Crystal  Symmetry  Case  Functional  Remark  Result
Mg₃Hf₂TiIr₃Al₃  Imm2, #44  (001) plane strained biaxially by +0.75%  r2SCAN  -  first-shell Al bond distance (max.) 3.220 Å; (001) out-of-plane strain -0.924 %
Ge₄S₇O  Cm, #8  -  DD-RSH-CAM+SOC  -  calculated bandgap energy 1.52 eV
Hf2SnSSe5  P3m1  +2.4% uniaxial strain along [11-20], other dimensions held  HSE06+D3(BJ)  without LO-TO splitting  ω_max(Γ) 306 cm^-1
Sr₄MgTe₅  R3̄m, #166  -  PET-OMAD-S (machine-learned potential)  -  V/N 33.7 Å³ per atom
Ga-III  I4/mmm, #139  -  LDA  -  mean density of states in a window of roughly ±0.2 eV centred on EF 0.340 states/eV per atom; avg. Fermi velocity vF 17.47 10⁵ m/s
SrZrO₂Se  P4mm, #99  -  r2SCAN  -  volumetric mass density 4.917 g/cm^3; average nearest-neighbor distance 2.278 Å; cell parameter a 4.014 Å; c-axis length 6.074 Å; average Se-site bond length (first coordination sphere) 2.574 Å
ilmenite-type ZnSiO₃  -  -  HSE06  -  calculated bandgap energy 5.92 eV
CsYIn₂I₆  R3, #146  -  HSE06  -  calculated bandgap energy 2.72 eV
BaGeF₄  Amm2, #38  -  PBEsol+D3  -  ΔHf -3.13 eV per atom
ordered Mg₀.₆Hg₀.₄Se₀.₆Te₀.₄  Cm, #8  -  mTASK  -  average electron effective mass 0.24 m_0
Sr₂CaRuSe₆  I4/m, #87  -  HSE06  without LO-TO splitting  ω_max(Γ) 270 cm^-1
Co₂Al₂Si  P3̄m1, #164  -  HSE06  -  mean density of states in a window of roughly ±0.2 eV centred on EF 0.426 states/eV per atom; Hill-averaged shear modulus GH 101.7 GPa; E_Hill 256.9 GPa; elastic constant C11 311.5 GPa; elastic constant C12 147.3 GPa; elastic constant C13 96.67 GPa